Within r2SCAN+DMFT at 600 K with J = 0.32 eV and a fixed double counting, paramagnetic, rhombohedral PdSe4V (R-3m, rhombohedral) (j: 0.32, double counting: fixed, bands: r2scan, kelvin: 600) is found to have a paramagnetic DMFT band gap of 0.0 eV, a largest long-lived local moment along one axis in paramagnetic DMFT of 0.55 μ_B and a maximum instantaneous local moment along a single axis (DMFT) of 1.71 μ_B.
tetragonal Al2Cr3V (P4mm, tetragonal) (double counting: fixed, bands: r2scan, kelvin: 600) was studied in r2SCAN+DMFT at 600 K with a fixed double counting, paramagnetic, where its paramagnetic DMFT band gap equals 0.0 eV, its DFT+DMFT mass enhancement factor equals 1.40, its γ per formula unit (DMFT) equals 21.0 mJ/(mol K²), its largest long-lived local moment along one axis in paramagnetic DMFT equals 0.40 μ_B and its maximum instantaneous local moment along a single axis (DMFT) equals 2.03 μ_B.
tetragonal AlMn4Ti3 (P4/mmm, tetragonal) (double counting: fixed, bands: pbesol, kelvin: 600) was studied in PBEsol+DMFT at 600 K with a fixed double counting, paramagnetic, where its paramagnetic DMFT band gap equals 0.0 eV, its DFT+DMFT mass enhancement factor equals 2.29, its γ per formula unit (DMFT) equals 73.5 mJ/(mol K²), its largest long-lived local moment along one axis in paramagnetic DMFT equals 1.24 μ_B and its maximum instantaneous local moment along a single axis (DMFT) equals 2.31 μ_B.
Within r2SCAN+DMFT at 600 K with a fixed double counting, paramagnetic, Li5NbP3 (Imm2) (double counting: fixed, bands: r2scan, kelvin: 600) is found to have a paramagnetic DMFT band gap of 0.0 eV, a DFT+DMFT mass enhancement factor of 1.40, a γ per formula unit (DMFT) of 13.3 mJ/(mol K²), a largest long-lived local moment along one axis in paramagnetic DMFT of 0.44 μ_B and a maximum instantaneous local moment along a single axis (DMFT) of 1.74 μ_B.
Within r2SCAN+DMFT at 600 K with a fixed double counting, paramagnetic, Cr3Ni2C (P4132) (double counting: fixed, bands: r2scan, kelvin: 600) is found to have a paramagnetic DMFT band gap of 0.0 eV, a DFT+DMFT mass enhancement factor of 1.44, a γ per formula unit (DMFT) of 24.1 mJ/(mol K²), a largest long-lived local moment along one axis in paramagnetic DMFT of 0.35 μ_B and a maximum instantaneous local moment along a single axis (DMFT) of 2.03 μ_B.
Within PBEsol+DMFT at 600 K with a fixed double counting, paramagnetic, monoclinic NbS8V3 (Cm, monoclinic) (double counting: fixed, bands: pbesol, kelvin: 600) is found to have a paramagnetic DMFT band gap of 0.0 eV, a DFT+DMFT mass enhancement factor of 1.90, a γ per formula unit (DMFT) of 73.7 mJ/(mol K²), a largest long-lived local moment along one axis in paramagnetic DMFT of 0.90 μ_B and a maximum instantaneous local moment along a single axis (DMFT) of 1.95 μ_B.
tetragonal AsFeNi (P4/nmm, tetragonal) (double counting: fixed, bands: r2scan, kelvin: 600) was studied in r2SCAN+DMFT at 600 K with a fixed double counting, paramagnetic, where its paramagnetic DMFT band gap equals 0.0 eV, its largest long-lived local moment along one axis in paramagnetic DMFT equals 1.06 μ_B and its maximum instantaneous local moment along a single axis (DMFT) equals 1.97 μ_B.
rhombohedral Mn3SiY2 (R-3m, rhombohedral) (double counting: fixed, kelvin: 600) was studied in r2SCAN+DMFT at 600 K with a fixed double counting, paramagnetic, where its paramagnetic DMFT band gap equals 0.0 eV, its largest long-lived local moment along one axis in paramagnetic DMFT equals 2.67 μ_B and its maximum instantaneous local moment along a single axis (DMFT) equals 3.11 μ_B.
Within r2SCAN+DMFT at 600 K, paramagnetic, tetragonal manganese dioxide (I4/m, tetragonal) (double counting: following, kelvin: 600) is found to have a paramagnetic DMFT band gap of 2.1 eV, a largest long-lived local moment along one axis in paramagnetic DMFT of 2.89 μ_B and a maximum instantaneous local moment along a single axis (DMFT) of 3.09 μ_B. Experimentally, MnO2 (α, I4/m) has a band gap of 1.3 eV.
Within PBEsol+DMFT at 600 K with a fixed double counting, paramagnetic, tetragonal Co4MoTaZn2 (P4/mmm, tetragonal) (double counting: fixed, bands: pbesol, kelvin: 600) is found to have a paramagnetic DMFT band gap of 0.0 eV, a DFT+DMFT mass enhancement factor of 1.77, a γ per formula unit (DMFT) of 44.4 mJ/(mol K²), a largest long-lived local moment along one axis in paramagnetic DMFT of 0.46 μ_B and a maximum instantaneous local moment along a single axis (DMFT) of 1.75 μ_B.
monoclinic C4Hf2Ti3 (C2/m, monoclinic) was studied in r2SCAN+DMFT at 600 K with a fixed double counting, paramagnetic, where its paramagnetic DMFT band gap equals 0.0 eV, its DFT+DMFT mass enhancement factor equals 1.06, its γ per formula unit (DMFT) equals 5.6 mJ/(mol K²), its instantaneous local moment from dynamical mean-field theory equals 1.5 μ_B and its DMFT local moment m_loc on long timescales equals 0.08 μ_B.
tetragonal Be3Co4IrRh4 (P4/mmm, tetragonal) (double counting: fixed, bands: r2scan, kelvin: 600) was studied in r2SCAN+DMFT at 600 K with a fixed double counting, paramagnetic, where its paramagnetic DMFT band gap equals 0.0 eV, its largest long-lived local moment along one axis in paramagnetic DMFT equals 1.09 μ_B and its maximum instantaneous local moment along a single axis (DMFT) equals 1.73 μ_B.
tetragonal AsFeMg (P4/nmm, tetragonal) (double counting: fixed, kelvin: 600) was studied in PBEsol+DMFT at 600 K with a fixed double counting, paramagnetic, where its paramagnetic DMFT band gap equals 0.0 eV, its largest long-lived local moment along one axis in paramagnetic DMFT equals 2.30 μ_B and its maximum instantaneous local moment along a single axis (DMFT) equals 2.54 μ_B.
Within PBEsol+DMFT at 600 K with a fixed double counting, paramagnetic, monoclinic N3NiTi2 (C2/m, monoclinic) (double counting: fixed, bands: pbesol, kelvin: 600) is found to have a paramagnetic DMFT band gap of 0.0 eV, a DFT+DMFT mass enhancement factor of 4.87, a γ per formula unit (DMFT) of 58.9 mJ/(mol K²), a largest long-lived local moment along one axis in paramagnetic DMFT of 0.79 μ_B and a maximum instantaneous local moment along a single axis (DMFT) of 1.35 μ_B.
trigonal Al2Mn6MoTi3 (P3m1, trigonal) (double counting: fixed, bands: pbesol, kelvin: 600) was studied in PBEsol+DMFT at 600 K with a fixed double counting, paramagnetic, where its paramagnetic DMFT band gap equals 0.0 eV, its DFT+DMFT mass enhancement factor equals 2.16, its γ per formula unit (DMFT) equals 79.1 mJ/(mol K²), its largest long-lived local moment along one axis in paramagnetic DMFT equals 1.18 μ_B and its maximum instantaneous local moment along a single axis (DMFT) equals 2.36 μ_B.
Within r2SCAN+DMFT at 600 K with a fixed double counting, paramagnetic, La4NiTi2N7 (Immm) (double counting: fixed, bands: r2scan, kelvin: 600) is found to have a paramagnetic DMFT band gap of 0.0 eV, a largest long-lived local moment along one axis in paramagnetic DMFT of 0.31 μ_B and a maximum instantaneous local moment along a single axis (DMFT) of 1.08 μ_B.
cubic NiPd6Sb (Fm-3m, cubic) (u: 4.0, double counting: fixed, bands: r2scan, kelvin: 600) was studied in r2SCAN+DMFT at 600 K with U = 4 eV and a fixed double counting, paramagnetic, where its paramagnetic DMFT band gap equals 0.0 eV, its largest long-lived local moment along one axis in paramagnetic DMFT equals 0.60 μ_B and its maximum instantaneous local moment along a single axis (DMFT) equals 1.08 μ_B.
rhombohedral Mn2NTi3 (R32, rhombohedral) (double counting: fixed, bands: r2scan, kelvin: 600) was studied in r2SCAN+DMFT at 600 K with a fixed double counting, paramagnetic, where its paramagnetic DMFT band gap equals 0.0 eV, its DFT+DMFT mass enhancement factor equals 1.43, its γ per formula unit (DMFT) equals 19.2 mJ/(mol K²), its largest long-lived local moment along one axis in paramagnetic DMFT equals 0.53 μ_B and its maximum instantaneous local moment along a single axis (DMFT) equals 2.24 μ_B.
Within PBEsol+DMFT at 600 K with a fixed double counting, paramagnetic, cubic Co3Fe4Ni (Im-3m, cubic) (double counting: fixed, bands: pbesol, kelvin: 600) is found to have a paramagnetic DMFT band gap of 0.0 eV, a largest long-lived local moment along one axis in paramagnetic DMFT of 2.31 μ_B and a maximum instantaneous local moment along a single axis (DMFT) of 2.62 μ_B.
Within r2SCAN+DMFT at 600 K with a fixed double counting, paramagnetic, monoclinic B4Co3Mn (Pm, monoclinic) is found to have a paramagnetic DMFT band gap of 0.0 eV, a maximum instantaneous local moment along a single axis (DMFT) of 2.03 μ_B and a largest long-lived local moment along one axis in paramagnetic DMFT of 0.74 μ_B.
trigonal Fe8Nb3Sc (P-3m1, trigonal) was studied in PBEsol+DMFT at 600 K with a fixed double counting, paramagnetic, where its paramagnetic DMFT band gap equals 0.0 eV, its DFT+DMFT mass enhancement factor equals 2.01, its γ per formula unit (DMFT) equals 98.9 mJ/(mol K²), its maximum instantaneous local moment along a single axis (DMFT) equals 2.03 μ_B and its largest long-lived local moment along one axis in paramagnetic DMFT equals 0.92 μ_B.
Within r2SCAN+DMFT at 600 K with a fixed double counting, paramagnetic, La4NiZr2N7 (Immm) (double counting: fixed, bands: r2scan, kelvin: 600) is found to have a paramagnetic DMFT band gap of 0.0 eV, a largest long-lived local moment along one axis in paramagnetic DMFT of 0.39 μ_B and a maximum instantaneous local moment along a single axis (DMFT) of 1.08 μ_B.
orthorhombic CrNi8Si2 (Immm, orthorhombic) (double counting: fixed, bands: pbesol, kelvin: 600) was studied in PBEsol+DMFT at 600 K with a fixed double counting, paramagnetic, where its paramagnetic DMFT band gap equals 0.0 eV, its largest long-lived local moment along one axis in paramagnetic DMFT equals 2.03 μ_B and its maximum instantaneous local moment along a single axis (DMFT) equals 2.78 μ_B.
Sc2TiCoPd8 (P4/mmm) (double counting: fixed, bands: r2scan, kelvin: 600) was studied in r2SCAN+DMFT at 600 K with a fixed double counting, paramagnetic, where its paramagnetic DMFT band gap equals 0.0 eV.
monoclinic CaLaNbO6Ti (Cc, monoclinic) (double counting: fixed, bands: pbesol, kelvin: 600) was studied in PBEsol+DMFT at 600 K with a fixed double counting, paramagnetic, where its paramagnetic DMFT band gap equals 0.0 eV, its DFT+DMFT mass enhancement factor equals 1.52, its γ per formula unit (DMFT) equals 18.2 mJ/(mol K²), its largest long-lived local moment along one axis in paramagnetic DMFT equals 0.38 μ_B and its maximum instantaneous local moment along a single axis (DMFT) equals 1.54 μ_B.
Within r2SCAN+DMFT at 600 K with a fixed double counting, paramagnetic, orthorhombic FeSn4Y2 (Amm2, orthorhombic) (double counting: fixed, bands: r2scan, kelvin: 600) is found to have a paramagnetic DMFT band gap of 0.0 eV, a largest long-lived local moment along one axis in paramagnetic DMFT of 0.95 μ_B and a maximum instantaneous local moment along a single axis (DMFT) of 1.94 μ_B.
tetragonal Al8Fe7 (P4/mmm, tetragonal) (double counting: fixed, bands: pbesol, kelvin: 600) was studied in PBEsol+DMFT at 600 K with a fixed double counting, paramagnetic, where its paramagnetic DMFT band gap equals 0.0 eV, its DFT+DMFT mass enhancement factor equals 2.18, its γ per formula unit (DMFT) equals 114.0 mJ/(mol K²), its largest long-lived local moment along one axis in paramagnetic DMFT equals 0.95 μ_B and its maximum instantaneous local moment along a single axis (DMFT) equals 1.89 μ_B.
trigonal MnNi2Te6 (P-31m, trigonal) (double counting: fixed, bands: r2scan, kelvin: 600) was studied in r2SCAN+DMFT at 600 K with a fixed double counting, paramagnetic, where its paramagnetic DMFT band gap equals 0.0 eV, its DMFT local moment m_loc on long timescales equals 3.02 μ_B and its instantaneous local moment from dynamical mean-field theory equals 3.28 μ_B.
Ti4Mn4Al (R-3) (double counting: fixed, bands: r2scan, kelvin: 600) was studied in r2SCAN+DMFT at 600 K with a fixed double counting, paramagnetic, where its paramagnetic DMFT band gap equals 0.0 eV, its largest long-lived local moment along one axis in paramagnetic DMFT equals 0.99 μ_B and its maximum instantaneous local moment along a single axis (DMFT) equals 2.12 μ_B.
Within PBEsol+DMFT at 600 K with a fixed double counting, paramagnetic, tetragonal Li2N2V (P42/nmc, tetragonal) (double counting: fixed, bands: pbesol, kelvin: 600) is found to have a paramagnetic DMFT band gap of 0.0 eV, a DFT+DMFT mass enhancement factor of 1.69, a γ per formula unit (DMFT) of 19.7 mJ/(mol K²), a largest long-lived local moment along one axis in paramagnetic DMFT of 0.54 μ_B and a maximum instantaneous local moment along a single axis (DMFT) of 1.71 μ_B.
Within r2SCAN+DMFT at 600 K with a fixed double counting, paramagnetic, cubic AlMnRuTi (F-43m, cubic) (double counting: fixed, bands: r2scan, kelvin: 600) is found to have a paramagnetic DMFT band gap of 0.0 eV, a largest long-lived local moment along one axis in paramagnetic DMFT of 1.94 μ_B and a maximum instantaneous local moment along a single axis (DMFT) of 2.56 μ_B.
tetragonal Ca2Cu2Fe4Ge6Y (I4/mmm, tetragonal) (double counting: fixed, bands: pbesol, kelvin: 600) was studied in PBEsol+DMFT at 600 K with a fixed double counting, paramagnetic, where its paramagnetic DMFT band gap equals 0.0 eV, its DFT+DMFT mass enhancement factor equals 3.35, its γ per formula unit (DMFT) equals 146.2 mJ/(mol K²), its largest long-lived local moment along one axis in paramagnetic DMFT equals 1.65 μ_B and its maximum instantaneous local moment along a single axis (DMFT) equals 2.26 μ_B.